Simulation summary

[HSE06 hybrid DFT] KAu3Se2 (space group P-3m1): ΔHf = -0.49 eV/atom
[DFT (PBE)] Ca₃Ni₄Ga₄ (space group #217): ΔHf = -0.49 eV/atom
[r2SCAN+U] FeSbO₄ (space group #13): ΔHf = -1.63 eV/atom
[r2SCAN+U+rVV10] TiCl₂ (space group #227): ΔHf = -1.87 eV/atom; vs lab value: TiCl2 (P-3m1): formation enthalpy = -513.8 kJ/mol, or -1.775 eV/atom (298 K)
[r2SCAN meta-GGA] MnVSe2 (space group Fd-3m): ΔHf = -0.93 eV/atom
[DFT (PBE)] TmCo₂ScO₆ (space group #26): ΔHf = -2.27 eV/atom
[r2SCAN+rVV10] Tl₂SiF₆ (space group #225): ΔHf = -2.89 eV/atom
[r2SCAN+rVV10] PtRhTe₂I₂ (space group #12): ΔHf = -0.35 eV/atom
[r2SCAN+rVV10] antiperovskite Co₃InN: ΔHf = -0.04 eV/atom
[DFT (PBE)] Tm2Sc3S5 (space group R-3m): ΔHf = -1.91 eV/atom
[r2SCAN meta-GGA] TlMo₂F₇ (space group #139): ΔHf = -2.38 eV/atom
[r2SCAN+U] CoPd2Cl6 (space group C2/m): ΔHf = -0.74 eV/atom
[r2SCAN meta-GGA] CsAg₂F₇ (space group #26): ΔHf = -1.61 eV/atom
[DFT (PBE)] NpPtB₂ (space group #166): ΔHf = 0.06 eV/atom
[r2SCAN meta-GGA] ZrTiGe (space group #129): ΔHf = -0.83 eV/atom
[r2SCAN+U] FeVCl₂F₄ (space group #102): ΔHf = -2.33 eV/atom
[HSEsol] Ba₂Cd₂Sb₃ (space group #12): ΔHf = -0.84 eV/atom
[r2SCAN meta-GGA] MgRuGe (space group #62), spin polarization neglected: ΔHf = -0.33 eV/atom
[r2SCAN meta-GGA] Be2Os(CN)6 (space group P-31m): ΔHf = 0.09 eV/atom
[DFT (PBE)] Ho3Hf2B10 (space group P6/mmm): ΔHf = -0.77 eV/atom
[r2SCAN+U+rVV10] Li₂Co(PO₄)F (space group #62): ΔHf = -2.46 eV/atom
[r2SCAN meta-GGA] CuTe2 (space group Pa-3): ΔHf = -0.01 eV/atom
[r2SCAN meta-GGA] SrBe₂(PO₄)₂ (space group #147): ΔHf = -2.79 eV/atom
[r2SCAN+rVV10] Tl2MgPdF6 (space group I4/m): ΔHf = -2.35 eV/atom